Relaxed structures from a DFT study of ZrCl4 adsorbed on bare rutile GeO2(110)

They can include metastable forms and reference structures, such as a clean host or a free molecule. Learned potentials proposed many of the starting structures, and made any amorphous part.

A slab (Cl4Ge48O96Zr), relaxed in r2SCAN+rVV10 with the first 72 atoms held:
149
Lattice="10.6193 0 0 3.3333 10.0826 0 0 0 33" pbc="T T F"
O 6.471 0.84 5
O 8.796 2.521 5
O 11.121 4.201 5
O 2.828 5.881 5
O 5.153 7.562 5
O 7.479 9.242 5
Ge 5.308 0 6.067
Ge 7.633 1.681 6.067
Ge 9.959 3.361 6.067
Ge 12.284 5.041 6.067
Ge 3.99 6.722 6.067
Ge 6.316 8.402 6.067
O 8.778 0.096 6.162
O 4.163 1.584 6.163
O 11.103 1.776 6.162
O 6.489 3.264 6.163
O 2.809 3.457 6.162
O 8.814 4.944 6.163
O 5.135 5.137 6.162
O 11.139 6.625 6.163
O 7.46 6.818 6.162
O 2.846 8.305 6.163
O 9.786 8.498 6.162
O 5.171 9.986 6.163
Ge 10.618 0 6.459
Ge 2.324 1.68 6.459
Ge 4.649 3.361 6.459
Ge 6.975 5.041 6.459
Ge 9.3 6.722 6.459
Ge 11.626 8.402 6.459
O 6.47 0.84 7.44
O 8.796 2.52 7.44
O 11.121 4.2 7.44
O 2.827 5.881 7.44
O 5.153 7.561 7.44
O 7.478 9.242 7.44
O 10.617 0 8.256
O 2.323 1.68 8.256
O 4.649 3.361 8.256
O 6.974 5.041 8.256
O 9.299 6.722 8.256
O 11.625 8.402 8.256
Ge 6.47 0.84 9.282
Ge 8.795 2.52 9.282
Ge 11.121 4.2 9.282
Ge 2.827 5.881 9.282
Ge 5.152 7.561 9.282
Ge 7.478 9.242 9.282
O 8.347 0.692 9.391
O 4.593 0.988 9.39
O 10.672 2.372 9.391
O 6.918 2.668 9.39
O 2.378 4.053 9.391
O 9.244 4.349 9.39
O 4.704 5.733 9.391
O 11.569 6.029 9.39
O 7.029 7.413 9.391
O 3.276 7.71 9.39
O 9.355 9.094 9.391
O 5.601 9.39 9.39
Ge 1.161 0.84 9.512
Ge 3.486 2.52 9.512
Ge 5.811 4.201 9.512
Ge 8.137 5.881 9.512
Ge 10.462 7.562 9.512
Ge 12.788 9.242 9.512
O 10.617 -0.001 10.677
O 2.323 1.68 10.677
O 4.649 3.36 10.677
O 6.974 5.041 10.677
O 9.3 6.721 10.677
O 11.625 8.402 10.677
O 11.121 4.201 11.245
O 2.827 5.885 11.25
O 5.151 7.565 11.247
O 6.472 0.835 11.274
O 8.78 2.501 11.253
O 7.496 9.254 11.262
Ge 9.947 3.358 12.39
Ge 1.667 5.034 12.413
Ge 3.997 6.718 12.418
Ge 6.327 8.405 12.401
Ge 5.326 0.019 12.481
O 4.191 1.54 12.548
Ge 7.603 1.667 12.477
O 11.07 1.828 12.527
O 6.519 3.222 12.548
O 2.769 3.507 12.535
O 8.849 4.895 12.525
O 5.096 5.191 12.534
O 11.178 6.569 12.527
O 7.426 6.868 12.53
O 2.882 8.254 12.544
O 9.752 8.539 12.544
O 5.209 9.936 12.522
Ge 0.009 0.004 12.592
O 8.75 0.134 12.559
Ge 2.326 1.681 12.647
Ge 6.973 5.043 12.647
Ge 9.297 6.716 12.634
Ge 11.617 8.396 12.599
Ge 4.649 3.36 12.656
O 8.815 2.543 13.648
O 6.459 0.842 13.749
O 11.12 4.201 13.67
O 2.827 5.869 13.668
O 5.162 7.56 13.669
O 7.455 9.235 13.673
O 0.052 0.005 14.451
O 2.313 1.678 14.497
O 4.631 3.379 14.496
O 6.968 5.064 14.491
O 9.304 6.691 14.48
O 11.611 8.362 14.461
Ge 8.8 2.528 15.432
Ge 11.125 4.203 15.466
Ge 2.83 5.876 15.462
Ge 5.145 7.558 15.471
Ge 7.473 9.234 15.463
O 8.376 0.737 15.581
O 3.288 7.678 15.649
Ge 12.793 9.257 15.586
O 6.997 2.65 15.699
O 9.313 9.085 15.684
Ge 6.488 0.83 15.766
O 4.593 0.9 15.754
O 10.636 2.408 15.762
O 2.33 4.107 15.778
O 9.3 4.298 15.764
O 4.65 5.799 15.801
O 11.613 6.004 15.776
O 6.984 7.471 15.771
Ge 10.418 7.547 15.815
O 5.603 9.334 15.788
Ge 1.167 0.849 15.865
Ge 3.493 2.494 15.868
Ge 5.826 4.181 15.864
Ge 8.129 5.874 15.87
O 2.301 1.68 16.949
O 4.663 3.33 16.924
O 6.97 5.045 16.935
O 9.311 6.715 16.932
O 11.691 8.465 16.874
O 13.836 10.037 16.887
Cl 6.701 0.777 17.996
Zr 12.604 9.222 18.66
Cl 3.755 7.661 18.901
Cl 9.834 1.132 19.757
Cl 11.084 8.194 20.095

A slab (Cl4Ge48O96Zr), relaxed in r2SCAN+rVV10 with the first 72 atoms held:
149
Lattice="10.6193 0 0 3.3333 10.0826 0 0 0 33" pbc="T T F"
O 6.471 0.84 5
O 8.796 2.521 5
O 11.121 4.201 5
O 2.828 5.881 5
O 5.153 7.562 5
O 7.479 9.242 5
Ge 5.308 0 6.067
Ge 7.633 1.681 6.067
Ge 9.959 3.361 6.067
Ge 12.284 5.041 6.067
Ge 3.99 6.722 6.067
Ge 6.316 8.402 6.067
O 8.778 0.096 6.162
O 4.163 1.584 6.163
O 11.103 1.776 6.162
O 6.489 3.264 6.163
O 2.809 3.457 6.162
O 8.814 4.944 6.163
O 5.135 5.137 6.162
O 11.139 6.625 6.163
O 7.46 6.818 6.162
O 2.846 8.305 6.163
O 9.786 8.498 6.162
O 5.171 9.986 6.163
Ge 10.618 0 6.459
Ge 2.324 1.68 6.459
Ge 4.649 3.361 6.459
Ge 6.975 5.041 6.459
Ge 9.3 6.722 6.459
Ge 11.626 8.402 6.459
O 6.47 0.84 7.44
O 8.796 2.52 7.44
O 11.121 4.2 7.44
O 2.827 5.881 7.44
O 5.153 7.561 7.44
O 7.478 9.242 7.44
O 10.617 0 8.256
O 2.323 1.68 8.256
O 4.649 3.361 8.256
O 6.974 5.041 8.256
O 9.299 6.722 8.256
O 11.625 8.402 8.256
Ge 6.47 0.84 9.282
Ge 8.795 2.52 9.282
Ge 11.121 4.2 9.282
Ge 2.827 5.881 9.282
Ge 5.152 7.561 9.282
Ge 7.478 9.242 9.282
O 8.347 0.692 9.391
O 4.593 0.988 9.39
O 10.672 2.372 9.391
O 6.918 2.668 9.39
O 2.378 4.053 9.391
O 9.244 4.349 9.39
O 4.704 5.733 9.391
O 11.569 6.029 9.39
O 7.029 7.413 9.391
O 3.276 7.71 9.39
O 9.355 9.094 9.391
O 5.601 9.39 9.39
Ge 1.161 0.84 9.512
Ge 3.486 2.52 9.512
Ge 5.811 4.201 9.512
Ge 8.137 5.881 9.512
Ge 10.462 7.562 9.512
Ge 12.788 9.242 9.512
O 10.617 -0.001 10.677
O 2.323 1.68 10.677
O 4.649 3.36 10.677
O 6.974 5.041 10.677
O 9.3 6.721 10.677
O 11.625 8.402 10.677
O 2.827 5.882 11.245
O 5.152 7.565 11.25
O 7.476 9.246 11.247
O 6.488 0.852 11.262
O 8.797 2.516 11.274
O 11.105 4.182 11.253
Ge 5.319 0.003 12.401
Ge 12.273 5.038 12.39
Ge 3.992 6.715 12.414
Ge 6.322 8.399 12.417
O 8.744 0.137 12.544
O 4.201 1.534 12.522
Ge 7.651 1.7 12.481
O 6.517 3.221 12.549
Ge 9.929 3.348 12.477
O 2.776 3.509 12.526
O 8.845 4.903 12.548
O 5.094 5.188 12.535
O 11.175 6.576 12.525
O 7.422 6.872 12.534
O 2.884 8.25 12.527
O 9.752 8.549 12.53
O 5.207 9.934 12.544
Ge 2.334 1.685 12.593
O 11.075 1.815 12.559
Ge 4.651 3.362 12.646
Ge 9.298 6.723 12.647
Ge 11.623 8.397 12.634
Ge 13.942 10.077 12.599
Ge 6.974 5.04 12.656
O 11.14 4.224 13.648
O 6.447 0.833 13.673
O 8.784 2.522 13.749
O 2.826 5.882 13.67
O 5.153 7.55 13.668
O 7.487 9.24 13.669
O 2.376 1.686 14.45
O 4.638 3.359 14.496
O 6.956 5.06 14.495
O 9.293 6.745 14.491
O 11.629 8.372 14.48
O 13.936 10.043 14.461
Ge 11.125 4.209 15.432
Ge 6.465 0.832 15.463
Ge 2.831 5.884 15.465
Ge 5.155 7.557 15.462
Ge 7.47 9.239 15.47
Ge 1.166 0.855 15.587
O 10.7 2.418 15.582
O 8.305 0.684 15.684
O 9.322 4.33 15.699
O 5.614 9.359 15.651
O 4.594 0.932 15.788
Ge 8.813 2.511 15.764
O 6.918 2.581 15.753
O 2.342 4.089 15.762
O 4.655 5.788 15.779
O 11.625 5.979 15.763
O 6.975 7.48 15.801
O 3.319 7.685 15.776
O 9.309 9.152 15.77
Ge 12.743 9.228 15.815
Ge 3.492 2.53 15.866
Ge 5.818 4.175 15.868
Ge 8.151 5.862 15.864
Ge 10.454 7.555 15.871
O 0.063 0.065 16.875
O 2.208 1.637 16.886
O 4.626 3.361 16.949
O 6.988 5.011 16.924
O 9.295 6.726 16.935
O 11.636 8.396 16.933
Cl 9.025 2.457 17.996
Zr 0.966 0.833 18.661
Cl 6.067 9.354 18.911
Cl 1.534 2.834 19.741
Cl 13.403 9.899 20.11
